Calculated properties

We ran SevenNet-0 (machine-learned potential) on Co4HfSc (F-43m, No. 216) (remark: without LO-TO splitting) and found that its top zone-centre optical mode is 313 cm-1.
We ran PBE on TiSnTa2O8 (I-42m, No. 121) (remark: without LO-TO splitting) and found that its top zone-centre optical mode is 764 cm-1.
When Al2GaN3 (Immm, No. 71) (uniaxial strain ∥ [100]: +1.6%, transverse dimensions constant) is calculated with PBEsol (remark: without LO-TO splitting), the top zone-centre optical mode is 629 cm-1.
We ran PBE on a sheet of Hf2Zr3S10 (-1.2% biaxial strain in its plane) (remark: without LO-TO splitting) and found that its top zone-centre optical mode is 337 cm-1.
We ran MACE-MPA-0 (machine-learned potential) on Pb6C5 (C2/m, No. 12) (remark: without LO-TO splitting) and found that its top zone-centre optical mode is 355 cm-1.
When β′-AgMg is calculated with r²SCAN (remark: without LO-TO splitting), the top zone-centre optical mode is 207 cm-1.
We ran PET-OMat-S (machine-learned potential) on FeAgC2O6 (R-3, No. 148) (-2% axial strain in the [0001] direction) (remark: not the ground state; without LO-TO splitting) and found that its top zone-centre optical mode is 1355 cm-1.
We ran MACE-MPA-0 (machine-learned potential) on RbNaO (P4/nmm) (remark: without LO-TO splitting) and found that its top zone-centre optical mode is 427 cm-1.
We ran PBEsol on InAl3N4 (I4/mmm, No. 139) (remark: without LO-TO splitting) and found that its top zone-centre optical mode is 712 cm-1.
We ran SCAN on Zn2SeS (P-4m2, No. 115) (remark: doubtful; without LO-TO splitting) and found that its top zone-centre optical mode is 289 cm-1.
When ZnCa2N2 (I4/mmm, No. 139) (+2.4% axial strain in the [110] direction) is calculated with r²SCAN (remark: without LO-TO splitting), the top zone-centre optical mode is 693 cm-1.
We ran MACE-MPA-0 (machine-learned potential) on FeCoBaAs2 (I-4m2, No. 119) (remark: without LO-TO splitting) and found that its top zone-centre optical mode is 266 cm-1.
When Nb2Hg2O7 (Fd-3m, No. 227) (+0.5% biaxial strain parallel to (001)) is calculated with MACE-MPA-0 (machine-learned potential) (remark: without LO-TO splitting), the top zone-centre optical mode is 811 cm-1.
When Al5GaP5Sb (Cm, No. 8) is calculated with PET-OMat-S (machine-learned potential) (remark: without LO-TO splitting), the top zone-centre optical mode is 429 cm-1.
We ran PBEsol on ZnMgO2 (R3m, No. 160) (-1.2% biaxial strain parallel to (0001)) (remark: without LO-TO splitting) and found that its top zone-centre optical mode is 549 cm-1.
When Ga2InLaS6 (P4/mmm, No. 123) is calculated with SevenNet-l3i5 (machine-learned potential) (remark: doubtful: it relaxed to a cell whose proportions differ from the given one's by over 8%; without LO-TO splitting), the top zone-centre optical mode is 343 cm-1.
When an isolated sheet of WSSe (biaxially strained in plane by +0.8%) is calculated with r²SCAN (remark: without LO-TO splitting), the top zone-centre optical mode is 415 cm-1.
We ran rev-vdW-DF2 on TiHfS4 (P-3m1, No. 164) (+1% biaxial strain parallel to (0001)) (remark: without LO-TO splitting) and found that its top zone-centre optical mode is 341 cm-1.
We ran PBE on Cs2IBr (Fm-3m) (+0.8% biaxial strain in the (001) plane) (remark: without LO-TO splitting) and found that its top zone-centre optical mode is 60 cm-1.
We ran PBEsol on Cu3Au-type Cu3Pd (remark: without LO-TO splitting) and found that its top zone-centre optical mode is 250 cm-1.
We ran PBEsol on Cu3NbSe4 (P-43m) (on the lattice of Cu3NbS4) (remark: without LO-TO splitting) and found that its top zone-centre optical mode is 325 cm-1.
We ran rigid-ion Morse (force field) on an isolated sheet of NiO (biaxially strained in plane by -1%) (remark: without LO-TO splitting) and found that its top zone-centre optical mode is 549 cm-1.
When NbTaK2O6 (P4/mmm, No. 123) is calculated with PBE (remark: without LO-TO splitting), the top zone-centre optical mode is 834 cm-1.
We ran Stillinger-Weber (force field) on Hg2CdSe3 (P3m1, No. 156) (remark: without LO-TO splitting) and found that its top zone-centre optical mode is 248 cm-1.